Computed values

Formula & Symmetry & Theory & Result \\
\hline
MnRh4 & I4/m, #87 & PBEsol+DMFT at 600 K with a fixed double counting, paramagnetic & band gap of the paramagnetic state from DMFT 0.0 eV; maximum root-mean-square z component of the instantaneous local moment in DMFT 3.70 μ_B; maximum persistent local magnetic moment along one axis in the paramagnetic state (DMFT) 3.50 μ_B \\
Cr9FeB6 & I4/m, #87 & r2SCAN meta-GGA & theoretical density 6.71 g/cm3; formation energy ΔEcp relative to the most competing phases 42 meV atom⁻¹; cohesive energy 4.85 eV atom⁻¹; N(EF) 0.58 per eV per atom \\